## KAgOsCl6 (P312)
DFT-r2SCAN results
maximum local spin moment: 1.260 μB

## BaZnIn3 (I4mm), (100) surface, 7.1 Å film
DFT-HSE06 results
remark: doubtful
density of states within about 0.2 eV of the Fermi energy: 0.566 states/eV per atom

## VAu3(0001) surface (P6_3/mmc), 9.2 Å slab
PBEsol+DMFT results
remark: not the ground state
maximum long-time d-shell magnetic moment in the paramagnetic phase: 3.301 μB
largest instantaneous d-shell moment m_inst: 3.461 μB

## CaNb6Sn6 (P6/mmm), substitutional gallium on the tin site (site 1 of 3), 1 in every 12 substituted
PBEsol+DMFT results
maximum long-time d-shell magnetic moment in the paramagnetic phase: 0.111 μB
largest instantaneous d-shell moment m_inst: 1.745 μB

## Zr2V3Pt (P63/mmc), (10-10) surface, 13.2 Å film
DFT-r2SCAN results
calculated band gap: 0.0 eV

## Cs2CuAgO2 (Fmmm)
DFT-HSE06 results
bulk modulus K: 24 GPa

## Zr3Ta2WC6 (P1), neutral carbon self-interstitial, 36-atom supercell, elemental reference states
DFT-HSE06 results
remark: doubtful: it includes the strain energy of another functional's geometry
ΔEf: 4.8 eV

## Zr6MnPb2 (P-62m)
DFT-PBEsol results
density of states within about 0.4 eV of the Fermi energy: 1.038 states/eV per atom
G_VRH: 39.05 GPa
Young's modulus (Voigt–Reuss–Hill average): 104.5 GPa
second-order elastic constant C11: 154.1 GPa
second-order elastic constant C12: 76.55 GPa
second-order elastic constant C13: 93.56 GPa

## CaMg2AsBi (P3m1)
DD-r2SCANH results
calculated largest energy gap near the Fermi level: 1.602 eV
calculated highest occupied to lowest unoccupied eigenvalue gap: 1.602 eV

## H2FePO5 (C2/c), substitutional nitrogen on the oxygen site (next to 2 H), 10% N doping
TASK results
remark: not the ground state
total spin magnetic moment of the cell: 9 μB
maximum local spin moment: 4.140 μB

## SrNiIn (Pnma)
DFT-PBEsol results
density of states within about 0.4 eV of the Fermi energy: 0.647 states/eV per atom

## SnBiSe (P3m1), substitutional lead on the bismuth site (next to 3 Bi and 3 Se), 1 in every 8 substituted
r2SCAN+rVV10 results
calculated highest occupied to lowest unoccupied eigenvalue gap: 0.000 eV

## V3Cr2Ru(101) surface (P4/mmm), 5.5 Å slab
DFT-PBEsol results
surface energy γ: 3.5 J m⁻²

## Ni3Cu3Sn2 (Pmmm), Co substituting for Cu (next to 2 Cu, 6 Ni and 4 Sn), 1 in 12
DFT-r2SCAN results
remark: doubtful
total spin magnetic moment of the cell: 1.925 μB
maximum local spin moment: 1.565 μB

## MgScZr2(110) surface (Pmm2), 7.7 Å slab
DFT-HSE06 results
remark: doubtful: it includes the strain energy of another functional's geometry
surface energy γ: 1.5 J m⁻²

## LiAgAl2Se4 (I-42m), neutral silver on the aluminum site, 40-atom supercell, elemental reference states
DFT-r2SCAN results
ΔEf: 3.6 eV

## YSc4 (C2/m), neutral yttrium on the scandium site, 30-atom host supercell, Y-rich regime
DFT-HSE06 results
remark: doubtful: it includes the strain energy of another functional's geometry
ΔEf: 0.2 eV

## Y4Cu4O4SeS3 (I4mm)
DFT-HSE06 results
hole eff. mass (directional harmonic avg.): 0.711 m0
mixing energy relative to YCuOSe and YCuOS in the P4/nmm structure: 2.115 meV per atom

## Si4C3Ge (Pmn2_1)
DFT (LDA) results
density of states within about 0.4 eV of the Fermi energy: 0.121 states/eV per atom

## Ta5Nb6Pd(001) surface (Immm), 13.7 Å slab
MACE-MPA-0 (machine-learned potential) results
surface energy γ: 2.4 J m⁻²

## Ag8In3 (C2/m), (110) surface, 11.2 Å film
r2SCAN+D3(BJ)-ATM results
density of states within about 0.2 eV of the Fermi energy: 0.289 states/eV per atom

## MgSc4Zr (P4/mmm)
r2SCAN-L results
remark: doubtful: it includes the strain energy of another functional's geometry
formation energy from the elements: 0.0 eV/atom

## Zr3V2C5 (R-3m), substitutional titanium on the zirconium site (site 2 of 2), 1 in every 12 substituted
DFT-HSE06 results
remark: doubtful: the cells may differ in a second way, such as a distortion that only some of them made, so their differences needn't come from the stated change
substitutional energy: -0.2 eV

## Pt2AgTe3 (P-3m1)
r2SCAN+SOC results
density of states within about 0.4 eV of the Fermi energy: 0.314 states/eV per atom

## BaSrAgSb (F-43m), substitutional bismuth on the antimony site, 1 in every 8 substituted
TM results
calculated highest occupied to lowest unoccupied eigenvalue gap: 0.108 eV

## Co4B6O13 (I-43m), Cu substituting for Co, 1 in 8
r2SCAN+rVV10 results
remark: not the ground state
substitutional energy: 1.3 eV

## Lu2MoO6 (I-42m), substitutional scandium on the lutetium site, 1 in every 8 substituted
DD-r2SCANH results
calculated largest energy gap near the Fermi level: 6.037 eV
calculated highest occupied to lowest unoccupied eigenvalue gap: 6.037 eV

## TiGa2(001) surface (I4_1/amd), 18.1 Å slab
DFT-HSE06 results
remark: doubtful: it includes the strain energy of another functional's geometry
surface energy γ: 1.4 J m⁻²

## Rb4TlF5 (I4), neutral thallium vacancy defect, supercell of 40 atoms
rMS-RPBEl results
calculated largest energy gap near the Fermi level: 3.428 eV
calculated highest occupied to lowest unoccupied eigenvalue gap: 0.537 eV

## TaWS3Te (Cm)
r2SCAN+D3(BJ) results
mean interlayer distance: 6.584 Å

## Ca2NbNi3As4 (C222), substitutional lanthanum on the calcium site, 1 in every 6 substituted
PET-OMat-S (machine-learned potential) results
substitutional energy: -0.8 eV

## Ta2Nb2Pt5 (Immm)
PET-OMat-S (machine-learned potential) results
polycrystalline shear wave velocity: 1.949 km s⁻¹
θD^el: 256.4 K